Calculated properties

We ran RS-DDH on orthorhombic SrMg2Ti2O7 in Imm2 (-3% uniaxial strain along [100], other dimensions held) and found that its calculated smallest direct gap is 5.135 eV.
We ran optB88-vdW on rhombohedral ordered In0.6Al0.4As0.2Sb0.8 in R3m and found that its volume is 32.8 Å³ per atom.
We ran r2SCAN+D3(BJ)-ATM on Ba3SiSe4O in R3m and found that its volume is 30.3 Å³ per atom.
We ran r2SCAN+rVV10 on SrPbO2 in Pmc21 and found that its volume is 17.4 Å³ per atom.